Simulation summary

the RPA on formation and cohesion (on r2SCAN's orbitals) gives the Zr-Tc-Zn compound Zr₃Tc₂Zn [P3̄m1] a RPA cohesive energy of 5.85 eV per atom.
the RPA on a reaction (on r2SCAN's orbitals) gives Zn4Se3S [I-42m] (reaction: release_Se) a ΔE (RPA) for Se(s) loss of 1.81 eV per Se atom.
AFQMC on cohesion (against r2SCAN+rVV10) predicts that barium magnesium antimonide (BaMg₂Sb₂) [P3̄m1] has an AFQMC correction to the cohesive energy of -0.14 eV per atom.
r2SCAN+rVV10 predicts that the (010) surface plane of vanadium rhenium oxide (VRe₂O₉) [Cmc2₁] has an ionisation energy of 6.8 eV.
Experimentally, Rb2Ge2Se5 (phase not stated) has a density of 4.04 g/cm³ (calculated from X-ray cell). r2SCAN+rVV10 gives Rb₂Ge₂Se₅ [C2/c] a density of 4.09 g/cm³, a formation energy ΔEcp relative to the most competing phases of -24 meV atom⁻¹ and an atomization energy per atom of 3.40 eV per atom.
r2SCAN+rVV10 predicts that Cd4OS3 [Pmn21] has an incompressibility of 72 GPa.
r²SCAN gives ScZr2N3 [Immm] a formation energy from the elements of -2.1 eV per atom.
r²SCAN gives the W-Ru compound WRu₃ [P6̄m2] an incompressibility of 328 GPa.